Simulation summary

Compound; Space group; Case; Functional; Remark; Result
N3Nb2Ta; P-3m1; -; PBEsol; -; D(E) averaged from about 0.4 eV below to about 0.4 eV above EF 0.206 states/eV per atom
Ga6PSb3As2; C2; -; r2SCAN+D4; doubtful: it includes the strain energy of another functional's geometry; mixing enthalpy with respect to C2 Ga6PAs5 and C2 Ga6PSb5 33.77 meV/atom
cubic perovskite BaNbO3; Pm-3m; substitutional Ti on the Nb site (Ti_Nb), 12.5% Ti; TM; -; D(E) averaged from about 0.4 eV below to about 0.4 eV above EF 0.274 states/eV per atom
HgZn3STe3; Amm2; (010) surface, 17.0 Å film; HSE06; -; ionization energy 5.71 eV
CdF6MgRb2; P4/mmm; substitutional O on the F site (O_F) (next to 2 Cd), 1 in 18; PBEsol; -; "net spin magnetic moment per cell 1 Bohr magnetons; maximum local spin moment 0.777 Bohr magnetons"
VW; Cmmm; (100) facet, 7.7 Å film; PBEsol; -; surface energy 3.77 J m⁻²
AuSr2Zn3; Imm2; -; vdW-DF3-opt1; -; D(E) averaged from about 0.4 eV below to about 0.4 eV above EF 0.614 states/eV per atom
AsGa3InP3; Amm2; -; HSE06; -; "calculated maximum gap around the Fermi energy 1.759 eV; calculated energy separation between the highest filled and lowest empty states 1.759 eV"
Cd4HgS3Se2; R3m; (010) facet, 6.3 Å film; PBEsol; -; ionization energy 5.70 eV
NiPS; P21/c; (100) facet, 11.0 Å film; PBEsol; -; vacuum work function 5.03 eV
CMg2; Fm-3m; -; WC; doubtful: it includes the strain energy of another functional's geometry; enthalpy of formation 0.22 eV atom⁻¹
Ge5NiPt4Ti5; Cm; neutral Ti-site vacancy (V_Ti) (site 1 of 5), 45-atom cell; r2SCAN; -; maximum local spin moment 0.321 Bohr magnetons